Task: estimate the PET-OMat-S (machine-learned potential) result for Mg2O3Zn in P-3m1 (biaxial ε∥ = +0.75%, (0001) plane).
Answer: energy relative to the unstrained cell 1.160 meV/atom and mean in-plane stress, positive in tension 2.516 GPa

Task: estimate the PET-MAD-S 1.6 (machine-learned potential) result for a free-standing 2D crystal of AgBiP2Se6 (both in-plane lattice constants changed by -1.5%).
Answer: energy relative to the unstrained cell 2.923 meV/atom and mean in-plane stress, positive in tension -0.792 N/m

Q: What does rigid-ion Morse (force field) give for BaCaO6Ti2 in I-42m (biaxial ε∥ = +2.4%, (100) plane) (remark: doubtful)?
A: The energy relative to the unstrained cell is 14.65 meV/atom and the mean in-plane stress, positive in tension is 7.751 GPa.

Task: estimate the PBEsol result for Hf5C4N in R-3m (+2.4% biaxial strain in the (0001) plane) (remark: doubtful: two programs disagree under PBEsol).
Answer: energy relative to the unstrained cell 23.43 meV/atom

Q: What does MACE-MPA-0 (machine-learned potential) give for CsCl-type CsH in Pm-3m (+2.25% shear strain between [110] and [001])?
A: The energy relative to the unstrained cell is 0.243 meV/atom and the shear stress is 0.120 GPa.

Task: estimate the PET-OMAD-S+D3(BJ) (machine-learned potential) result for a free-standing 2D crystal of AsGaP2 (uniaxial Δa/a0 = +1.5% at fixed transverse dimensions, with a the shortest lattice vector).
Answer: energy relative to the unstrained cell 1.333 meV/atom and uniaxial stress, positive in tension 0.972 N/m

Task: estimate the PBEsol result for GaS6Ti2Tl in Pmm2 (ε = -1.5% along [100], all other strain components zero).
Answer: energy relative to the unstrained cell 2.069 meV/atom and uniaxial stress, positive in tension -1.605 GPa

Task: estimate the SevenNet-0 (machine-learned potential) result for CoAuSn8 in C222 (-1% uniaxial strain along [100]).
Answer: energy relative to the unstrained cell 0.234 meV/atom and uniaxial stress, positive in tension -0.307 GPa

Task: estimate the r2SCAN+D3(BJ) result for silver iodide-IV (biaxial ε∥ = +3%, (001) plane).
Answer: energy relative to the unstrained cell 3.167 meV/atom and mean in-plane stress, positive in tension 0.502 GPa

Q: What does LDA give for CoNiRuSi6 in P3m1 (biaxial ε∥ = +1.5%, (0001) plane) (remark: doubtful)?
A: The energy relative to the unstrained cell is 5.587 meV/atom and the mean in-plane stress, positive in tension is 4.689 GPa.

Q: What does MACE-MPA-0 (machine-learned potential) give for RuFe5Pt2 in Cmmm (+2.25% shear strain between [100] and [010])?
A: The energy relative to the unstrained cell is 2.406 meV/atom and the shear stress is 2.579 GPa.

Task: estimate the r2SCAN result for rutile titanium dioxide (+3% biaxial strain parallel to (100), zero out-of-plane strain).
Answer: energy relative to the unstrained cell 31.50 meV/atom and mean in-plane stress, positive in tension 15.21 GPa

Task: estimate the MACE-MPA-0 (machine-learned potential) result for a free-standing 2D crystal of GaInS2 (both in-plane lattice constants changed by +0.5%).
Answer: energy relative to the unstrained cell 0.414 meV/atom and mean in-plane stress, positive in tension 0.414 N/m

Task: estimate the SCAN result for SnGeTe2 in P4/mmm (+3% biaxial strain in the (001) plane).
Answer: energy relative to the unstrained cell 20.65 meV/atom and mean in-plane stress, positive in tension 3.550 GPa

Q: What does rev-vdW-DF2 give for S10Sn3Ti2 in C2/m (+2.25% [010] uniaxial strain)?
A: The energy relative to the unstrained cell is 3.933 meV/atom and the uniaxial stress, positive in tension is 2.517 GPa.

Q: What does PBEsol give for AsNb3P3Ta in Pmm2 (+1.5% [100] uniaxial strain)?
A: The energy relative to the unstrained cell is 2.722 meV/atom and the uniaxial stress, positive in tension is 3.777 GPa.

Q: What does PET-OMat-S+D3(BJ) (machine-learned potential) give for In8PAs7 in R3 (-0.75% uniaxial strain along [1-100])?
A: The energy relative to the unstrained cell is 0.314 meV/atom and the uniaxial stress, positive in tension is -0.509 GPa.

Q: What does MACE-MPA-0+D3(BJ) (machine-learned potential) give for MgO5Zn4 in R3m (biaxial ε∥ = +3%, (0001) plane)?
A: The energy relative to the unstrained cell is 16.15 meV/atom and the mean in-plane stress, positive in tension is 6.899 GPa.

Q: What does GFN1-xTB (tight binding) give for a free-standing 2D crystal of S3SeW2 (uniaxial ε = +1.5% along the shortest lattice translation)?
A: The energy relative to the unstrained cell is 2.244 meV/atom and the uniaxial stress, positive in tension is 1.562 N/m.

Task: estimate the r2SCAN+rVV10 result for SiC in P-6m2 (+1.2% biaxial strain in the (0001) plane).
Answer: energy relative to the unstrained cell 8.714 meV/atom and mean in-plane stress, positive in tension 8.125 GPa

Q: What does CHGNet 0.3.0 (machine-learned potential) give for a sheet of HfTiSe4 (+0.75% biaxial strain in its plane)?
A: The energy relative to the unstrained cell is 0.389 meV/atom and the mean in-plane stress, positive in tension is 0.217 N/m.

Q: What does PET-OMat-S (machine-learned potential) give for Pb4SSeTe2 in C2/m (-1.5% uniaxial strain along [100])?
A: The energy relative to the unstrained cell is 0.820 meV/atom and the uniaxial stress, positive in tension is -0.497 GPa.

Q: What does MACE-MPA-0 (machine-learned potential) give for stannite-type CZTS (+2.4% biaxial strain parallel to (100), zero out-of-plane strain)?
A: The energy relative to the unstrained cell is 9.535 meV/atom and the mean in-plane stress, positive in tension is 2.965 GPa.

Task: estimate the PBE+D3(BJ) result for TiSnS4 in P3m1 (-2.25% uniaxial strain along [11-20], other dimensions held).
Answer: energy relative to the unstrained cell 4.971 meV/atom and uniaxial stress, positive in tension -3.331 GPa

Q: What does SCAN give for a free-standing 2D crystal of C (carbon) (both in-plane lattice constants changed by -0.8%)?
A: The energy relative to the unstrained cell is 4.850 meV/atom and the mean in-plane stress, positive in tension is -3.617 N/m.

Task: estimate the PBE result for CCaFKO3 in P-6m2 (biaxial ε∥ = +2%, (0001) plane).
Answer: energy relative to the unstrained cell 3.265 meV/atom and mean in-plane stress, positive in tension 1.994 GPa

Q: What does PBE give for Au3Cu3Ge2Li4 in Cm (biaxial ε∥ = +2.4%, (010) plane) (remark: doubtful)?
A: The energy relative to the unstrained cell is 7.008 meV/atom.

Q: What does PET-OMAD-S+D3(BJ) (machine-learned potential) give for S3Se5Sn4 in Cm (biaxial ε∥ = -4.5%, (010) plane)?
A: The energy relative to the unstrained cell is 25.56 meV/atom and the mean in-plane stress, positive in tension is -4.206 GPa.

Task: estimate the PET-MAD-S 1.6+D3(BJ) (machine-learned potential) result for GaN2Sc in P4/mmm (+0.8% [110] uniaxial strain).
Answer: energy relative to the unstrained cell 0.680 meV/atom and uniaxial stress, positive in tension 2.560 GPa

Task: estimate the MACE-MPA-0 (machine-learned potential) result for Ge2NaZn2 in I4/mmm (-1% [001] uniaxial strain).
Answer: energy relative to the unstrained cell 0.347 meV/atom and uniaxial stress, positive in tension -0.560 GPa

Q: What does MACE-MPA-0 (machine-learned potential) give for CoNiPd in P3m1 (+3% biaxial strain parallel to (11-20), zero out-of-plane strain)?
A: The energy relative to the unstrained cell is 27.98 meV/atom and the mean in-plane stress, positive in tension is 10.83 GPa.

Q: What does r2SCAN+rVV10 give for BN (boron nitride) in P-6m2 (-2.4% biaxial strain parallel to (0001), zero out-of-plane strain)?
A: The energy relative to the unstrained cell is 38.75 meV/atom and the mean in-plane stress, positive in tension is -30.80 GPa.